First-principles data

LaYNb2O2N4 (space group Pmc21) by MPB, on r2SCAN with the gap of HSE06 => min. pitch of two adjacent waveguides operating at 633 nm 497 nm
ilmenite-type TiSnO<sub>3</sub> (space group No. 148) by MPB, on r2SCAN with the gap of HSE06 => min. pitch of two adjacent waveguides operating at 633 nm 795 nm